Meep, on r2SCAN gives Fe3Ni13 (P4/mmm) a contrast of the reticle's dense line/space pattern of 94.9 % and a best focus (BF) difference between two pitches on the photomask of 9.0 nm. Meep, on r2SCAN gives tetragonal CaPd4Ge2 (P42/mnm) a contrast of the reticle's dense line/space pattern of 97.2 % and a best focus (BF) difference between two pitches on the photomask of 7.2 nm. Meep, on r2SCAN predicts that orthorhombic TiW (Cmmm) has a contrast of the reticle's dense line/space pattern of 90.6 % and a best focus (BF) difference between two pitches on the photomask of 14.4 nm. Meep, on r2SCAN gives tetragonal RuSn2 (I4/mcm) a contrast of the reticle's dense line/space pattern of 91.6 % and a best focus (BF) difference between two pitches on the photomask of 11.1 nm. Meep, on r2SCAN predicts that LiTiO2 (Fd-3m) has a contrast of the reticle's dense line/space pattern of 99.5 % and a best focus (BF) difference between two pitches on the photomask of 15.4 nm. Meep, on r2SCAN predicts that hexagonal Sc3Sn (P63/mmc) has a contrast of the reticle's dense line/space pattern of 91.9 % and a best focus (BF) difference between two pitches on the photomask of 11.3 nm. Meep, on r2SCAN predicts that cubic Gd2RhIr (Fm-3m) has a contrast of the reticle's dense line/space pattern of 93.7 % and a best focus (BF) difference between two pitches on the photomask of 7.6 nm. Meep, on r2SCAN gives orthorhombic V6Cr5Ru (Immm) a contrast of the reticle's dense line/space pattern of 91.6 % and a best focus (BF) difference between two pitches on the photomask of 15.2 nm. Meep, on r2SCAN gives Nd11Rh4Cd9 (Cmmm) a contrast of the reticle's dense line/space pattern of 93.3 % and a best focus (BF) difference between two pitches on the photomask of 13.5 nm. Meep, on r2SCAN+rVV10 gives AlSnBi (I4mm) a contrast of the reticle's dense line/space pattern of 93.4 % and a best focus (BF) difference between two pitches on the photomask of 18.8 nm. Meep, on r2SCAN with the gap of HSE06 gives tetragonal Ca2Bi (I4/mmm) a contrast of the reticle's dense line/space pattern of 93.5 % and a best focus (BF) difference between two pitches on the photomask of 11.7 nm. Meep, on r2SCAN gives cubic Ni3Al7 (Im-3m) a contrast of the reticle's dense line/space pattern of 91.7 % and a best focus (BF) difference between two pitches on the photomask of 14.6 nm. Meep, on r2SCAN gives B2 RuAl (Pm-3m) a contrast of the reticle's dense line/space pattern of 99.8 % and a best focus (BF) difference between two pitches on the photomask of 15.8 nm. Meep, on r2SCAN predicts that hexagonal Ta2PdAl3 (P63/mmc) has a contrast of the reticle's dense line/space pattern of 95.3 % and a best focus (BF) difference between two pitches on the photomask of 5.5 nm. Meep, on r2SCAN gives orthorhombic nickel trialuminide (Pnma) a contrast of the reticle's dense line/space pattern of 92.1 % and a best focus (BF) difference between two pitches on the photomask of 15.2 nm. Meep, on r2SCAN gives tetragonal FeCo8 (I4/mmm) a contrast of the reticle's dense line/space pattern of 94.5 % and a best focus (BF) difference between two pitches on the photomask of 10.7 nm. Meep, on r2SCAN gives Fe5Ir4 (I4/mmm) a contrast of the reticle's dense line/space pattern of 93.5 % and a best focus (BF) difference between two pitches on the photomask of 11.6 nm. Meep, on r2SCAN predicts that rhombohedral Au6Cd8Al (R-3) has a contrast of the reticle's dense line/space pattern of 95.7 % and a best focus (BF) difference between two pitches on the photomask of 16.4 nm. Meep, on r2SCAN gives orthorhombic Ca3Ag2Ga9 (Immm) a contrast of the reticle's dense line/space pattern of 93.2 % and a best focus (BF) difference between two pitches on the photomask of 14.8 nm. Meep, on r2SCAN gives monoclinic PrGaC (C2/m) a contrast of the reticle's dense line/space pattern of 95.4 % and a best focus (BF) difference between two pitches on the photomask of 7.6 nm. Meep, on r2SCAN predicts that monoclinic PdIrO4 (P2/m) has a contrast of the reticle's dense line/space pattern of 97.7 % and a best focus (BF) difference between two pitches on the photomask of 6.0 nm. Meep, on r2SCAN gives rhombohedral Mn2Pd4InSb (R-3m) a contrast of the reticle's dense line/space pattern of 97.1 % and a best focus (BF) difference between two pitches on the photomask of 6.6 nm. Meep, on r2SCAN predicts that monoclinic Ni2Ru (C2/m) has a contrast of the reticle's dense line/space pattern of 93.3 % and a best focus (BF) difference between two pitches on the photomask of 12.0 nm. Meep, on r2SCAN gives Sr2NiIr2 (P4/mbm) a contrast of the reticle's dense line/space pattern of 93.8 % and a best focus (BF) difference between two pitches on the photomask of 13.0 nm.